Within r2SCAN+rVV10, initially bare monoclinic HfO2(-111), after adsorbing 10.7 HBr per nm² (1.31 nm² cell) (remark: a rebuilt layer, which a real surface needn't reach) is found to have a mean q_Bader(O) before modification, lifted surface O bonded to 3 added H atoms of -1.25 e and a ⟨q_Bader⟩ after modification, lifted surface O bonded to 3 added H of -1.21 e.
Within r2SCAN+rVV10, a rearranged form of bare β-Si3N4(0001), after replacing 2 N by 3 O at 5.3 places per nm² (periodic surface cell, 1.50 nm² in area) (remark: a rebuilt layer, which a real surface needn't reach; the slab may be too thin) is found to have an avg. Bader partial charge prior to modification, surface Si binding 1 added O of 3.19 e, a mean QTAIM (Bader) atomic charge of surface Si in the modified surface, 1 added O attached of 3.25 e, a mean d(Si–N) of intact back bonds, pre-modification, surface Si receiving 1 added O of 1.743 Å and an avg. Si-N back bond length, modified surface, intact bonds, surface Si with 1 added O of 1.731 Å.
the Al(111) surface carrying 4.8 adsorbed bromine atoms per nm², with no termination before adsorption (periodic surface cell, 0.83 nm² in area) was studied in r2SCAN+rVV10 (remark: a rebuilt layer, which a real surface needn't reach), where its mean q_Bader(Al) before modification, lifted surface Al bonded to 3 added Br atoms equals 0.01 e, its ⟨q_Bader⟩ after modification, lifted surface Al bonded to 3 added Br equals 2.08 e, its pre-modification mean bond distance of intact back bonds to Al for lifted surface Al coordinated by 3 added Br equals 2.820 Å and its mean length after the modification step of the back bonds to aluminum that remain intact, at a lifted surface aluminum atom bonded to 3 of the added bromine atoms equals 2.575 Å.
OH-terminated amorphous SiO2 (restructured, HCl uptake of 1.4 molecules nm⁻²) (periodic surface cell, 1.45 nm² in area) was studied in r2SCAN+rVV10 (remark: a rebuilt layer, which a real surface needn't reach; one patch of a glass that a learned potential made), where its avg. Bader partial charge prior to modification, surface Si binding 1 added Cl equals 3.35 e, its mean QTAIM (Bader) atomic charge of surface Si in the modified surface, 1 added Cl attached equals 3.29 e, its mean d(Si–O) of intact back bonds, pre-modification, surface Si receiving 1 added Cl equals 1.634 Å and its avg. Si-O back bond length, modified surface, intact bonds, surface Si with 1 added Cl equals 1.623 Å.
Within r2SCAN+rVV10, the (0001) face of 4H-SiC, each outermost silicon atom capped by one OH, after exchanging 6.1 OH per square nanometer for fluorine (periodic surface cell, 0.98 nm² in area) (remark: on the hexagonally stacked one of this polytype's two terraces; the starting surface has a lower form) is found to have an avg. Bader partial charge prior to modification, surface Si binding 1 added F of 3.03 e, a mean QTAIM (Bader) atomic charge of surface Si in the modified surface, 1 added F attached of 3.04 e, a mean d(Si–C) of intact back bonds, pre-modification, surface Si receiving 1 added F of 1.877 Å and an avg. Si-C back bond length, modified surface, intact bonds, surface Si with 1 added F of 1.871 Å.
Within r2SCAN+rVV10, N adsorbed on clean NiAl(110), coverage 8.7 nm⁻² (periodic surface cell, 0.92 nm² in area) (remark: a rebuilt layer, which a real surface needn't reach; r2SCAN+rVV10's magnetism here may be an artefact; this coverage is unstable against its neighbours, or a lower structure was missed) is found to have an avg. Bader partial charge prior to modification, surface Al binding 2 added N of 1.51 e, a mean QTAIM (Bader) atomic charge of surface Al in the modified surface, 2 added N attached of 2.19 e, a mean d(Al–Ni) of intact back bonds, pre-modification, surface Al receiving 2 added N of 2.510 Å and an avg. Al-Ni back bond length, modified surface, intact bonds, surface Al with 2 added N of 2.641 Å.
H-passivated Si(111) slab, one H per top Si atom, with 1.7 HF per square nanometre adsorbed on it (periodic surface cell, 1.15 nm² in area) was studied in r2SCAN+rVV10 (remark: a rebuilt layer, which a real surface needn't reach), where its avg. Bader partial charge prior to modification, surface Si binding 1 added H equals -0.01 e, its mean QTAIM (Bader) atomic charge of surface Si in the modified surface, 1 added H attached equals 0.69 e, its starting mean length of the surviving Si–Si back bonds at surface Si to which 1 added H will be bonded equals 2.348 Å and its mean bond distance from surface Si carrying 1 added H to its back-bonded Si neighbours, intact bonds, after modification equals 2.331 Å.
fluorinated wurtzite-phase ZnO(0001) precovered with 5.6 F atoms/nm² in bridging positions, where 0.9 O atoms/nm² have each been exchanged for 2 more F atoms (periodic surface cell, 1.08 nm² in area) was studied in r2SCAN+rVV10 (remark: a rebuilt layer, which a real surface needn't reach; the polar slab has an unscreened field), where its avg. Bader partial charge prior to modification, surface Zn binding 1 added F equals 1.33 e, its mean QTAIM (Bader) atomic charge of surface Zn in the modified surface, 1 added F attached equals 1.38 e, its mean bond distance ⟨r⟩ before surface treatment for the surviving backbonds to F and O of a surface Zn atom to which the treatment attaches 1 new F equals 2.019 Å and its mean bond length of the unbroken Zn–F and Zn–O backbonds after surface modification (surface Zn bound to 1 of the added F atoms) equals 2.018 Å.
an initially bare α-Al2O3(0001) slab carrying 15.3 adsorbed HF per nm² (periodic surface cell, 1.37 nm² in area) was studied in r2SCAN+rVV10 (remark: a rebuilt layer, which a real surface needn't reach), where its avg. Bader partial charge prior to modification, surface O binding 1 added H equals -1.72 e, its mean QTAIM (Bader) atomic charge of surface O in the modified surface, 1 added H attached equals -1.52 e, its mean d(O–Al) of intact back bonds, pre-modification, surface O receiving 1 added H equals 1.848 Å and its avg. O-Al back bond length, modified surface, intact bonds, surface O with 1 added H equals 1.905 Å.
Within r2SCAN+rVV10, initially clean MgO(100) with 11.4 adsorbed HBr molecules per nm² (periodic surface cell, 1.41 nm² in area) (remark: a rebuilt layer, which a real surface needn't reach) is found to have a mean q_Bader(O) before modification, lifted surface O bonded to 1 added H atoms of -1.74 e, a ⟨q_Bader⟩ after modification, lifted surface O bonded to 1 added H of -1.49 e, an initial mean length of the O–Mg back bonds that survive modification, for surface O that ends up lifted and bonded to 1 added H of 2.098 Å and an average length of the intact O–Mg back bonds after surface modification (lifted surface O bonded to 1 added H) of 2.059 Å.
O adsorbed on clean TiN(100), coverage 22.4 nm⁻² (periodic surface cell, 0.71 nm² in area) was studied in r2SCAN+rVV10 (remark: a rebuilt layer, which a real surface needn't reach; the slab may be too thin), where its mean q_Bader(Ti) before modification, lifted surface Ti bonded to 4 added O atoms equals 1.84 e and its ⟨q_Bader⟩ after modification, lifted surface Ti bonded to 4 added O equals 2.22 e.
Within r2SCAN+rVV10, HCl/TiO2(110) (rutile, 1.7 molecules nm⁻² adsorbed on the clean surface) (periodic surface cell, 1.15 nm² in area) (remark: sensitive to the slab's thickness) is found to have an avg. Bader partial charge prior to modification, surface O binding 1 added H of -1.04 e, a mean QTAIM (Bader) atomic charge of surface O in the modified surface, 1 added H attached of -1.23 e, a mean d(O–Ti) of intact back bonds, pre-modification, surface O receiving 1 added H of 1.817 Å and an avg. O-Ti back bond length, modified surface, intact bonds, surface O with 1 added H of 1.997 Å.
Within r2SCAN+rVV10, initially bare Ni(111), after adsorbing 1.6 S per nm² (0.62 nm² cell) (remark: its electronic state is in doubt) is found to have an avg. Bader partial charge prior to modification, surface Ni binding 1 added S of -0.04 e, a mean QTAIM (Bader) atomic charge of surface Ni in the modified surface, 1 added S attached of 0.08 e, a starting mean length of the surviving Ni–Ni back bonds at surface Ni to which 1 added S will be bonded of 2.445 Å and a mean bond distance from surface Ni carrying 1 added S to its back-bonded Ni neighbours, intact bonds, after modification of 2.473 Å.
initially clean monoclinic ZrO2(-111) with 5.3 × 10¹⁴ O atoms per cm² replaced, each by 2 Cl atoms (periodic surface cell, 1.33 nm² in area) was studied in r2SCAN+rVV10 (remark: a rebuilt layer, which a real surface needn't reach), where its avg. Bader partial charge prior to modification, surface Zr binding 1 added Cl equals 2.66 e, its mean QTAIM (Bader) atomic charge of surface Zr in the modified surface, 1 added Cl attached equals 2.64 e, its mean d(Zr–O) of intact back bonds, pre-modification, surface Zr receiving 1 added Cl equals 2.150 Å and its avg. Zr-O back bond length, modified surface, intact bonds, surface Zr with 1 added Cl equals 2.139 Å.
initially bare Cu(100), after adsorbing 11.8 N per nm² (1.01 nm² cell) was studied in r2SCAN+rVV10 (remark: the slab may be too thin), where its avg. Bader partial charge prior to modification, surface Cu binding 2 added N equals -0.01 e, its mean QTAIM (Bader) atomic charge of surface Cu in the modified surface, 2 added N attached equals 0.50 e, its starting mean length of the surviving Cu–Cu back bonds at surface Cu to which 2 added N will be bonded equals 2.506 Å and its mean bond distance from surface Cu carrying 2 added N to its back-bonded Cu neighbours, intact bonds, after modification equals 2.595 Å.
Within r2SCAN+rVV10, OH-terminated amorphous InGaZnO4 (restructured, HCl uptake of 3.4 molecules nm⁻²) (periodic surface cell, 1.16 nm² in area) (remark: a rebuilt layer, which a real surface needn't reach; one patch of a glass that a learned potential made) is found to have an avg. Bader partial charge prior to modification, surface In binding 1 added Cl of 1.98 e, a mean QTAIM (Bader) atomic charge of surface In in the modified surface, 1 added Cl attached of 1.94 e, a mean d(In–O) of intact back bonds, pre-modification, surface In receiving 1 added Cl of 2.182 Å and an avg. In-O back bond length, modified surface, intact bonds, surface In with 1 added Cl of 2.215 Å.